Computed values

crystal	space group	case	method	ΔH$_f$ [eV/atom]	observed
IrN2	P21/c	-	r²SCANh	0.31	-
Ba$_{18}$Sr$_{35}$PbO$_{54}$	#1	-	r2SCAN	-2.85	-
CdTi$_2$O$_5$	#63	-	HSE06	-2.65	-
Sn$_3$WO$_6$	#148	-	HSE06	-1.47	-
AuIn$_7$Te$_4$Se$_{16}$	#82	-	r²SCAN+rVV10	-0.38	-
Sc$_4$Ge$_3$	#220	-	r2SCAN	-0.93	-
Al2SbP	I-42d	-	r2SCAN	-0.48	-
HfTi$_{16}$Sn$_7$O$_{48}$	#12	-	r²SCANh	-2.90	-
Ru$_{63}$Pt	#42	-	r2SCAN	0.00	-
BaYCl$_5$	#15	-	r2SCAN	-2.77	-
zinc-blende PbTe	F-43m	-	HSEsol	-0.15	PbTe (NaCl type, Fm-3m): formation enthalpy = -16.5 kcal/mol, or -0.358 eV/atom (298 K)
CaAl2O4	P21/c	-	r2SCAN	-3.33	formation enthalpy = -2323 kJ/mol (monoclinic)
CuMg$_2$InSe$_4$	#31	-	r2SCAN	-0.99	-
BaLaAgTe$_3$	#63	-	r2SCAN	-1.57	-
Nb$_{12}$InSn$_3$	#47	-	r2SCAN	-0.18	-
ScIn$_7$V$_8$O$_{32}$	#12	no spin	HSE06	-2.24	-